With r²SCAN, we obtain for TbSnO3Cl (space group C2/m, No. 12) a formation energy per atom of -2.63 eV/atom.
Calculations on Ca3Al2Si2 (space group Immm, No. 71) with r²SCAN yield a ρ of 2.24 g/cm³, an E_hull (compound itself excluded from the hull) of 6 meV atom⁻¹, a cohesion energy of 3.76 eV/atom and a Fermi-level density of states of 0.24 per eV per atom.
With r²SCAN, we obtain for Sc2TeS2 (space group Fddd, No. 70) a ρ of 3.83 g/cm³, an E_hull (compound itself excluded from the hull) of 38 meV atom⁻¹ and a cohesion energy of 5.15 eV/atom.
Calculations on AgAlTeSe (space group Cc, No. 9) with r2SCAN+rVV10 yield a ρ of 5.22 g/cm³, an E_hull (compound itself excluded from the hull) of 25 meV atom⁻¹ and a cohesion energy of 3.57 eV/atom.
Calculations on CsCu2Ti2Te8 (space group Cm) with r2SCAN+rVV10 yield an average volume per atom of 30.6 Å³/atom.
With PBEsol, we obtain for gamma-Nb4N3 (space group I4/mmm) an average volume per atom of 11.7 Å³/atom.
Calculations on ordered Hg0.4375Cd0.0625Zn0.5S(321) surface (space group P1, No. 1) with r²SCAN yield an E_surf of 0.32 J m⁻².
Calculations on Er2Ti2O7 (space group Fd-3m) with HSE06 (remark: without spin-orbit coupling) yield an n-type Fermi surface complexity factor Nv*K* from HSE06 of 1.7, a smallest principal electron effective mass (HSE06) of 1.12 m0, an effective mass m* of electrons along the axis of largest mass from the HSE06 hybrid functional of 1.12 m0, a smallest HSE06-calculated vertical energy difference between the electron band and the next band near the CB edge of 0.00 eV, an assured electron Fermi-surface complexity factor Nv*K* at the HSE06 level of 1.7 and an assured electron density-of-states effective mass (HSE06) of 1.63 m0.
Calculations on Zr3TiO8 (space group P1) with r2SCAN+rVV10 yield a ρ of 5.48 g/cm³, an E_hull (compound itself excluded from the hull) of 23 meV atom⁻¹ and a cohesion energy of 7.48 eV/atom.
With r²SCAN, we obtain for Nd2TcN3 (space group Immm, No. 71) an average volume per atom of 14.7 Å³/atom.
With r²SCAN, we obtain for Zr5InPb3 (space group P63/mcm, No. 193) a degree of elongation of the equilibrium particle shape of 1.03, an equilibrium morphology flatness of 1, an area fraction of the dominant facet family in the Wulff shape of 44 %, an average surface energy γ_avg of the Wulff particle of 1.295 J m⁻², a formation energy ΔEf for a 5 nm crystallite of -0.176 eV/atom and a degree of sphericity of the equilibrium crystal habit of 0.94.
With BEEF-vdW, on RPBE's structures, we obtain for the (100) surface of PdSiSe3 (space group C2/m) (slab: large) an E_ads(O) from BEEF-vdW of 0.42 eV, a BEEF-vdW-computed energy of adsorption for CO of -0.37 eV and a ΔΔE_ads(O − CO) from DFT with BEEF-vdW of 0.79 eV.
Calculations on SnIrO4(310) surface (space group Cmmm, No. 65) with r²SCAN yield an E_surf of 1.56 J m⁻².
With r²SCAN, we obtain for TiCoPt2 (space group P4/mmm) a maximum atomic magnetic moment μ_max of 1.75 μB, a magnetization of 0.00 T, an absolute spin polarisation at the Fermi level of 0.00 % and an energy advantage of parallel spin alignment over the best alternative arrangement of -66 meV per magnetic atom.
With r²SCAN, we obtain for C4H4N8 (space group P21/c, No. 14) a magnetic moment of 0.00 μ_B/atom.
With BEEF-vdW, on RPBE's structures, we obtain for the (10-12) surface of ZrOs2 (space group P63/mmc) an E_ads(O) from BEEF-vdW of -2.15 eV, an E_ads(N) from BEEF-vdW of -1.69 eV and a nitrogen adsorption energy minus oxygen adsorption energy with the BEEF-vdW functional of 0.47 eV.